DFT results

At the r2SCAN level, the Σ11 (554)/(-1-18)[1-10] asymmetric tilt grain boundary in bcc Nb shows a r_max of interstitial sites (site centre to nearest nucleus) of 2.12 Å. According to r2SCAN+rVV10, the reaction O-H* + MoCp2H2 → O-MoH(C5H5)2* + H2 (MoCp2H2 = bis(cyclopentadienyl)dihydridomolybdenum) on O-terminated TiN(111) with 1 ML O on the sites of the next N layer and H on 1/3 of the O atoms (0.93 nm² periodic slab model) (remark: this method missed its lab check on barriers; from a constrained structure, not a true saddle) has an energy barrier with respect to the adsorbed state of 1.25 eV and a ΔE‡ relative to the separated reactants of 0.15 eV. According to scalar-relativistic CCSD(T), a pair of neutral Na and Cd atoms in vacuum (lowest-energy state found, zero impact parameter, as a function of c.m. collision energy) (remark: not checked against measurements) has a turning-point distance for a collision energy of 1 eV of 2.282 Å, a turning-point distance for a collision energy of 3 eV of 1.939 Å, a turning-point distance for a collision energy of 10 eV of 1.564 Å, a turning-point distance for a collision energy of 30 eV of 1.271 Å, a turning-point distance for a collision energy of 100 eV of 0.992 Å and a turning-point distance for a collision energy of 300 eV of 0.736 Å. At the r2SCAN on r2SCAN+rVV10 geometries level, a free-standing (112) film of 8 cation layers cut from tetragonal (P42/nmc) HfO2 (indexed on a 3.6 × 3.6 × 5.2 Å cell, with 1 × (O replaced by 2 Cl) on each face per 36 Å² cell) (remark: not checked against measurements) shows a bulk energy of the parent phase with respect to monoclinic P21/c bulk of 147.5 meV per cation. At the PBE0-D3(BJ) level, the gas-phase reaction GaF2(OH) → GaF(OH) + F (remark: not checked against measurements) shows a ΔH_diss(298 K) of the bond of 493.3 kJ/mol and a molar reaction entropy Δ_rS_m at 298 K and 1 bar of 136 J/(mol K). According to rev-vdW-DF2, the band of the rock of OH2 bonded to Ga (3 modes per cell) on GaN(0001) with H2O on one quarter of the topmost Ga atoms and OH on all the others (slab model with a cell area of 1.0 nm²) (remark: not checked against measurements; the slab has an unscreened polarization field) has an infrared intensity I⊥ (per cell, field perpendicular to the surface plane) of 5.6 km/mol. According to PBEsol, the band of the O-H stretch of OH bonded to three Al (7 modes per cell) on chlorinated α-Al2O3(0001), with 5.1 terminal Cl and 5.1 bridging OH per nm² (1.4 nm² cell) (remark: such values missed their lab check in r2SCAN+rVV10) has a mean harmonic wavenumber weighted by IR intensity of 3478 1/cm. According to r2SCAN+rVV10, the added Hf atom (originally bonded to 6 F) carrying 2 py (py = pyridine) on HfF4(100) with one added HfF4 unit (1.52 nm² cell) has a Bader atomic charge of Hf of 2.85 e, a total Bader charge on the ligands of 0.31 e, an outward shift of the Hf atom of 0.10 Å, a shortest bond length between the Hf atom and the surface of 2.03 Å and a number of bonds anchoring the hafnium atom to the surface that remain of 4. According to r2SCAN, the (110) APB in rhodium aluminide in Pm-3m, cubic (fault vector 1/2[1-11], after lateral relaxation from the ideal structure, 3% tensile strain normal to the plane, including work against the constant stress) (remark: this method missed its lab check) has a planar fault energy of 534 mJ/m². According to r2SCAN, strontium-doped Hf0.5Zr0.5O2 in the polar Pca2_1 phase, Sr on 3.12% of cation sites with compensating V_O on 1.56% of O sites ((001)-oriented film at -1% biaxial strain, single Zr16Hf15SrO63 special quasirandom structure) (remark: not checked against measurements) has a unit-cell parameter a of 5.225 Å, a b-axis length of 5.007 Å and a cell parameter c of 5.135 Å. At the LDA on r2SCAN+rVV10 geometries level, a ferroelectric Pca2_1 Hf0.5Zr0.5O2(001) film sandwiched between Ti-terminated TiN(111) electrodes under short-circuit conditions (8 cation planes thick, ordered alloy, rock-salt TiN strained to fit the film, abrupt single-domain model, polarization counted from cubic fluorite, with 1/6 O removed for each outermost cation at its top interface, polarized away from the top interface) (remark: not checked against measurements; the film became distorted at an interface) shows an internal electric field along the film normal (positive along the polarization) of -1.3 MV/cm. At the LAK on r2SCAN geometries level, an O atom (neighbours Zn at 1.86 Å (which has 3 O), In at 2.04 Å (5 O), In at 2.10 Å (5 O); 3.3 Å from the defect) at an O vacancy (charge +2; the missing O was bonded to 2 In and 1 Ga; nearest metals In at 2.3 Å, Ga at 2.9 Å, In at 3.0 Å, Ga at 3.7 Å and Ga at 3.8 Å) in glassy InGaZnO4 (remark: such values missed their lab check; a learned potential made the glass) shows an oxygen-17 quadrupolar coupling C_Q of 4.23 MHz and an asymmetry parameter of the nuclear quadrupole interaction of 0.05. According to PBEsol on rescaled r2SCAN geometries, He_i migration in nickel monosilicide in Pnma, orthorhombic (along the migration path, He displaces a host Si atom and occupies its site) (remark: not checked against measurements) has a diffusion barrier along [010] without ZPE correction of 1.05 eV and a ZPE-corrected migration barrier in the [010] direction (ZPE from r2SCAN) of 0.99 eV. According to ωB97M-V//ωB97X-D3(BJ), the Fe(CO)3⁺ + Cl dissociation pathway of isolated FeCl(CO)3⁺ (remark: not checked against measurements; far from the other functionals) has a dissociation energy at 0 K of 2.87 eV. According to ωB97M-V//ωB97X-D3(BJ), gaseous Mo(EtCp)(CO)2 (name: dicarbonyl(ethylcyclopentadienyl)molybdenum) (remark: not checked against measurements; a ground state's spin is unsure) has an AIE (cation rearranges) of 6.56 eV. At the RPBE//rev-vdW-DF2 level, palladium triphosphide in Im-3, cubic (remark: not checked against measurements; counts from a falsely ferromagnetic state of an element) shows a free energy of formation from the elements (solid Pd + black phosphorus) at 200 °C, harmonic approximation of -0.271 eV per atom, a free energy of formation from the elements (solid Pd + black phosphorus) at 300 °C, harmonic approximation of -0.269 eV per atom and a free energy of formation from the elements (solid Pd + black phosphorus) at 400 °C, harmonic approximation of -0.266 eV per atom. According to r2SCAN+rVV10 with PBEsol's Born charges and ε∞, anatase-phase TiO2 in which germanium replaces 2 of the titanium atoms in 8 formula units (one quasi-random arrangement, no external stress, C2/m space group, axes of the anatase parent cell with a ≤ b, single-domain fixed-cell response at 0 K) (remark: this method missed its lab check) has a lowest principal static k-value of 21.4, a middle eigenvalue of the static dielectric tensor of 33.2 and a largest principal component of the total (electronic + ionic) static dielectric tensor of 35.9. At the rev-vdW-DF2//r2SCAN+rVV10 level, the reaction SiH2Cl2(g) → SiH2Cl* + Cl* (dissociative adsorption; the two halves go to facing atoms of two dimer rows) at whichever two nearby dimer atoms give the lowest path (bare Ge and bare Ge) on clean Ge(001)-2×1 at an in-plane strain of +1.5% (2.64 nm² simulation cell) (remark: r2SCAN+rVV10 missed its lab check on barriers) shows an activation energy with respect to the adsorbed reactant of 0.04 eV, a ΔETS with reactants at infinite separation as reference of -0.42 eV, a barrier for the reverse reaction of 0.56 eV and an energetic span of the reaction path (largest rise from any state to a later one) of 0.04 eV. According to rev-vdW-DF2//r2SCAN+rVV10, the reaction O-H* + SiCl4 → O-SiCl3* + HCl on amorphous SiO2 film surface with an areal OH density of 4.1/nm² (1.45 nm² periodic slab model) (remark: r2SCAN+rVV10 missed its lab check on barriers; one patch of a glass that a learned potential made; the adsorbed and transition states count from slightly different forms of the surface; the slab has a lower form) has an energy barrier with respect to the adsorbed state of 1.12 eV. According to r2SCAN, an In atom (neighbours O at 2.13, 2.14, 2.14, 2.15 and 2.38 Å; nearest metal In at 3.06 Å; 2.05 Å from the defect) at an O vacancy (charge +1; the missing O was bonded to 2 In and 2 Zn; nearest metals In at 1.7 Å, In at 2.1 Å, Zn at 2.4 Å, Zn at 2.7 Å and Zn at 2.9 Å) in amorphous In-Ga-Zn oxide (In:Ga:Zn = 5:1:6) (remark: a learned potential made the glass; it may ionize in a larger cell; this form is never the stable one in HSE06) has a s-projected atomic spin population (PAW sphere) of 0.024 electrons, a p-electron spin moment of the atom within its PAW sphere of 0.020 electrons and a d-orbital spin population in the atom's PAW sphere of 0.010 electrons. According to transition-state theory on r2SCAN+rVV10 (no better than guessing on published processes), the initial uptake of MoF6 with no inhibitor on bare Mo(110) versus amorphous HfO2 with 6.7 F per nm² (precursor partial pressure 10 Pa) (remark: this method missed its lab check on sticking probabilities; first steps on ideal surfaces, not a film's selectivity; one patch of a glass that a learned potential made; the slab has a lower form; this approach missed its lab check on selectivity; uptake on Mo(110) may be too high) has a log10 of the uptake rate on Mo(110) over that on fluorinated HfO2 (250 °C) of 0.0 and a log10 of the uptake rate on Mo(110) over that on fluorinated HfO2 (400 °C) of 0.1. At the r2SCAN level, the twin-like I3 (T2) stacking fault on (0001) planes in boron nitride in P63mc, hexagonal (image separation of 50 Å) (remark: not checked against measurements; a shift away from the gap comes only from the repetition) shows a computed bandgap narrowing of -0.048 eV, a VBM shift relative to the perfect crystal of -0.001 eV and a CBM shift relative to the perfect crystal of 0.047 eV. At the r2SCAN-D4/SMD//B3LYP-D4 with 12 explicit outer waters level, the aqueous equilibrium [Cd(H2O)7]²⁺ + C3H3N2⁻ ⇌ [Cd(C3H4N2)(OH)(H2O)4]⁺ + 2 H2O (ligand, in any protonation state: imidazole) (remark: the same calculation in ωB97M-V/SMD missed its lab check; the method's mean absolute error on like measurements is 1.9 log units) shows a base-10 logarithm of the binding constant K at 25 °C of 12.1. According to rev-vdW-DF2, solid Cu(C7H12NS2)2 (C7H12NS2 has SMILES S=C([S-])N1CCCCCC1) (molecular crystal, space group P21/c, 2 formula units per primitive cell) has a mass density of 1.636 g cm⁻³ and a unit cell dimension along the unique axis of 8.758 Å. According to HSE06, the point defect F_C in diamond (carbon) (spin-polarized, total moment 1 μB at charge state 0 and 2 μB at charge state -1) (remark: may be a broken-symmetry spin state) has a (0/-) defect level above the top of the valence band of 3.49 eV and a (0/-) defect level below the bottom of the conduction band of 1.81 eV. At the HSE06 ΔSCF on r2SCAN geometries level, the (O_C–O_C) defect complex in 4H-carborundum (4H polytype, charge +2, on the C site with 4 Si at 1.88 to 1.90 Å, atom: O with 3 Si at 1.80 to 1.83 Å, part of the defect) (remark: such values missed their lab check) shows an O 1s core-level shift with respect to O_C in the +2 charge state of -0.60 eV. According to RPBE//rev-vdW-DF2, the reaction Mo(PhEt)2* → Mo(cyclo[C(CHCH3)CHCHCHCHCH])(PhEt)* + H* on Mo(110) precovered with 4.6 H per nm² (1.75 nm² cell, PhEt: ethylbenzene) (remark: the reactant is unbound in this method, so this means little) has an Ea from the adsorbed reactant of 0.31 eV. At the r2SCAN level, an O atom (bonded to 2 In and 1 Ga; 3.54 Å from the defect) at interstitial H (charge +1; as a hydroxyl; nearest metals In at 2.6 Å, In at 2.7 Å, In at 2.8 Å, In at 2.9 Å and In at 3.0 Å) in indium gallium oxide (amorphous, 3 In per 1 Ga) (remark: not checked against measurements; a learned potential made the glass; includes a lasting rearrangement of the glass; without the cell's charged background, about 0.2 eV higher per unit of positive charge; with the core hole its sign may differ) shows an O 1s binding energy shift in the initial-state approximation, relative to the O mean in the pristine film of 0.03 eV and an initial-state O 1s core-level binding energy shift relative to the same atom in the defect-free structure of 0.11 eV. According to r2SCAN, the point defect Mo_Ni in fluorite-type nickel disilicide (remark: not checked against measurements) has a relaxation volume ΔV_rel of 7.9 Å^3, a biaxial strain coefficient of the formation energy, (001) plane, tensile strain positive of -49 meV/% and a slope of defect formation energy vs. axial tensile strain, uniaxial stress in the [100] direction of -14 meV/%. At the r2SCAN-D4//ωB97X-D3(BJ) level, the gas-phase dissociative ionization e⁻ + GeCl3(dmp) → GeCl3 + dmp⁺ (rearranged) + 2 e⁻ (dmp: 3-dimethylaminopropyl) (remark: not checked against measurements) shows a 0 K thermochemical limit for the reaction of 8.20 eV. According to r2SCAN+rVV10, the reaction [C4H9S]* + AlCl3 → Cl* + [C4H9S]AlCl2 at a full inhibitor layer of butanethiol (bound by BuSH → C4H9S* + ½ H2; 5.7 per nm²) on clean (0001) surface of ruthenium (1.57 nm² periodic slab model) has a transition-state Al–S distance (reacting atoms) of 3.21 Å, a transition-state Al–Cl distance (reacting atoms) of 2.20 Å and a transition-state Cl–Ru distance (reacting atoms) of 2.51 Å. According to r2SCAN, ZrO2:Mg (3.12 cat%) in the monoclinic P21/c phase with compensating V_O on 1.56% of sites (cell and ions relaxed to zero stress, single Zr31MgO63 SQS cell) (remark: not checked against measurements) has a ΔE relative to the polar Pca2_1 phase of -49.4 meV per formula unit.